First-principles data

Calculations on La$_2$RuIr$_3$Si$_4$ [P$\bar{4}$m2, tetragonal] with r²SCAN yield a stiffness matrix element C$_{11}$ of 253 GPa, a stiffness matrix element C$_{12}$ of 145 GPa, a stiffness matrix element C$_{13}$ of 124 GPa, a stiffness matrix element C$_{33}$ of 245 GPa, a stiffness matrix element C$_{44}$ of 68.9 GPa and a stiffness matrix element C$_{66}$ of 51.0 GPa.
With r²SCAN+U, we obtain for MgV$_3$(SO$_4$)$_6$ [P1, triclinic] a calculated band gap of 0.6 eV.
With r²SCAN, we obtain for NbPt$_{12}$Sn$_3$ [P4/mmm, tetragonal] a volume-normalized absorption cross section of a small nanosphere in water (400–700 nm) of 8.7 μm²/μm³ and a volume-normalized absorption cross section of a small nanosphere in water (700–1350 nm) of 2.4 μm²/μm³.
Calculations on Gd$_2$SnS$_5$ [Pbam, orthorhombic] with r²SCAN yield a linear pressure coefficient of E$_g$ of 5.1 meV/GPa, a calculated ∂E$_g$/∂(ln V) of -0.41 eV, a calculated a$_V$ (lowest direct gap) of -0.78 eV, a d ln μ/d ln V of the magnetic moment μ of 0.01 and a bulk modulus under hydrostatic loading of 80.8 GPa.
With r²SCAN+U, we obtain for CsBaMoF$_6$ [Imma, orthorhombic] a volume per atom of 20 A^3/atom.
Calculations on Ba$_2$PbB$_6$O$_{12}$ [R$\bar{3}$, rhombohedral] with r²SCAN + SOC yield a valence-band spin splitting Δ$_v$ of 0.00 meV, a valence-band spin-splitting strength α$_v$ of 0.00 eV Å, a conduction-band spin splitting Δ$_c$ of 0.00 meV and a spin-splitting strength α in the conduction band of 0.00 eV Å.
With r²SCAN, we obtain for Y2Pt4InGa3 [P-4m2] an average volume of yttrium atoms by Bader partitioning of 15.6 Å3, an average volume of platinum atoms by Bader partitioning of 24.3 Å3, an average volume of indium atoms by Bader partitioning of 17.9 Å3 and an average volume of gallium atoms by Bader partitioning of 14.4 Å3.
With r²SCAN, we obtain for RhIrCuGe [F$\bar{4}$3m, cubic] an average volume of rhodium atoms by Bader partitioning of 14.6 Å3, an average volume of iridium atoms by Bader partitioning of 17.1 Å3, an average volume of copper atoms by Bader partitioning of 9.7 Å3 and an average volume of germanium atoms by Bader partitioning of 11.3 Å3.
Calculations on IrP$_3$O$_9$ [Cc, monoclinic] with r²SCAN yield a m* of holes at 12° from the normal to (100) of 2.3 m0, a m*$_h$,b of 17 m0 and a m$_h$ at 12° to [001] of 19 m0.
With HSE, we obtain for Cs$_2$Rb$_3$F$_6$ [C2/m, monoclinic] a calculated band gap of 0.0 eV.
Calculations on LuCo6Ge6 [P6/mmm] with r²SCAN yield a volume-normalized absorption cross section of a small nanosphere in water (400–700 nm) of 12 μm²/μm³ and a volume-normalized absorption cross section of a small nanosphere in water (700–1350 nm) of 4.8 μm²/μm³.
With r²SCAN+U+rVV10, we obtain for Fr$_2$MnI$_6$ [Fm$\bar{3}$m, cubic] a volume per atom of 41 A^3/atom.